DFT results

Crystal & Symmetry & System & Theory & Result & expt. \\
\hline
FeCo3Pd4Ni6 & Pm & - & DFT-r2SCAN & magnetic moment 1.1 μB per atom & - \\
orthorhombic ordered Ba$_{0.25}$Sr$_{0.75}$O$_{2}$ & Fmmm & -2% uniaxial strain along [001] & DFT-PBEsol & strain energy per atom 4.074 meV per atom; applied uniaxial stress (σ > 0 for tension) -4.123 GPa & - \\
orthorhombic Au$_{3}$InSb$_{2}$ (gold indium antimonide) & Cmcm & +2% uniaxial strain along [100] & DFT-PBEsol & V/N 23 Å³/atom & - \\
tetragonal VKF$_{2}$Cl$_{2}$ & P4/mmm & - & DFT-r2SCAN & calculated density 2.707 g/cm^3; average nearest-neighbour interatomic distance 2.299 Å; cell parameter a 3.872 Å; unit-cell edge length c 8.138 Å; mean distance between the vanadium site and the 4 closest atoms 1.936 Å & - \\
triclinic Hg$_{2}$Zn$_{2}$Cd$_{2}$S$_{3}$Se$_{3}$ & P1 & P1 order with 56% unlike pairs & DFT-PBEsol & V/N 25 Å³/atom & - \\
trigonal CaH$_{2}$Se$_{2}$ & P$\bar{3}$m1 & on the lattice of CaH2S2 & DFT-HSE06 & calculated bandgap energy 3.5 eV & - \\
orthorhombic C$_{2}$Cl$_{4}$N$_{3}$P & Cmcm & at 0.5 GPa & r²SCAN+rVV10 & reciprocal of the direction-averaged inverse hole effective mass 1.657 m_e & - \\
tetragonal GdAu$_{6}$Si$_{2}$ (gadolinium gold silicide) & P4/mmm & - & PBEsol+SOC & largest local spin magnetic moment μ$_{spin}$ 6.708 μB; maximum absolute site-resolved orbital moment m$_{orb}$ 0.119 μB & - \\
tetragonal Zn$_{3}$Pb$_{3}$S$_{2}$Te$_{4}$ & P4mm & - & DFT-PBEsol & DOS within ~0.4 eV of E$_{F}$ 0.308 states/eV per atom & - \\
trigonal Al$_{2}$BN$_{2}$P & P3m1 & - & r²SCAN-L & DOS within ~0.4 eV of E$_{F}$ 0.121 states/eV per atom & - \\
InBP2 & P3m1 & +1.5% biaxial strain in the (0001) plane, other dimensions held & DFT-PBEsol & DOS within ~0.2 eV of E$_{F}$ 0.157 states/eV per atom; strain energy per atom 4.277 meV per atom; mean biaxial stress (tension positive) 2.593 GPa & - \\
L12 Ni$_{3}$Ge & - & - & PET-OMat-S (machine-learned potential) & formation enthalpy -0.3 eV/atom & formation enthalpy -117 kJ/mol, or -0.303 eV/atom \\